Calculated properties

interstitial H near the interface of SiO2 on Si(001) under 1.5% biaxial compression, 8.3 Å into the Si from interface 1, bonded to 2 Si at charge +1, bonded to 1 Si at charge -1 by r2SCAN (remark: one site in one model; a metastable level in HSE06; the same calculation in HSE06 missed its lab check) -> energy of the +1/0 charge transition level above the valence-band maximum of silicon 0.49 eV, energy of the 0/-1 charge transition level above the valence-band maximum of silicon 0.40 eV
O vacancy near the interface of HfO2/SiO2 on the (110) surface of Si, 1.0 Å into the amorphous SiO2 from interface 2, the first interface of SiO2 with HfO2, at a site bonded to 2 Hf + 1 Si by HISS (remark: one site in one model; includes a wider rearrangement of the stack; the same calculation in HSE06 missed its lab check) -> energy of the +2/0 charge transition level above the valence-band maximum of silicon 0.15 eV